Ag2BeSnS4 in No. 121 by r2SCAN+SOC → VB spin splitting 0.00 meV, SOC-induced conduction-band spin splitting 0.00 meV, conduction band spin splitting parameter α_c 0.16 eV Å